DFT results

Crystal & System & Theory & Remark & Result \\
\hline
α-cristobalite SiO2(101) with 4.9 single silanols per nm² & band of the bend of OH bonded to Si (mixed with the Si-O stretch of OH bonded to Si; the 3rd highest in wavenumber of 4 such; one mode per cell) at the reacting site after the step O-H* + Si(nPr)(OMe)3 → O-Si(nPr)(OMe)2* + MeOH, 1.6 nm² cell & rev-vdW-DF2 & not checked against measurements; the product may have lower forms & infrared intensity per cell for polarization perpendicular to the surface 85 km/mol \\
clean β-Si3N4(0001) surface & band of the symmetric C-H stretch of CH3 bonded to N (one mode per cell) at the reacting site after the step SiMe3(NMe2) → SiMe3* + NMe2*, in-plane cell area of 1.5 nm² & DFT (PBEsol) & not checked against measurements; the product may have lower forms; rough, from few k-points & in-plane IR intensity per cell (x + y) 5.1 km/mol \\
Si(001)-2×1 with all other surface sites capped by H & band of the symmetric C-H stretch of CH3 bonded to Si (one mode per cell) at the reacting site after the step SiH3CH3(g) → SiH3* + CH3* (at the two atoms of one dimer (bare Si and bare Si)), in-plane cell area of 2.4 nm² & DFT (PBEsol) & not checked against measurements; the product may have lower forms; rough, from few k-points & in-plane IR intensity per cell (x + y) 0.9 km/mol \\
pristine m-HfO2(-111) surface & band of the C-H stretch of CH3 bonded to Si (one mode per cell) at the reacting site after the step SiMe2(NMe2)2 → SiMe2(NMe2)* + NMe2*, in-plane cell area of 1.3 nm² & DFT (PBEsol) & not checked against measurements; the product may have lower forms & infrared intensity per cell for polarization perpendicular to the surface 0.2 km/mol \\
hydroxylated α-Al2O3(0001), with 15.3 bridging OH per nm² & band of the O-H stretch of hydrogen-bonded OH bonded to two Al (mixed with the O-H stretch of weakly hydrogen-bonded OH bonded to two Al; one mode per cell) at the reacting site after the step O-H* + SiH2Cl2 → O-SiH2Cl* + HCl, 1.4 nm² cell & r2SCAN+rVV10 & not checked against measurements; the product may have lower forms & infrared intensity per cell for polarization perpendicular to the surface 0.2 km/mol \\